Simulation summary

GGA-PBE gives Au2AsPO8 in #5 ((001) in-plane biaxial strain of +1.5%) a V/N of 16.2 Å^3/atom.
revPBE gives CrFeO3 in #155 a V/N of 10.2 Å^3/atom.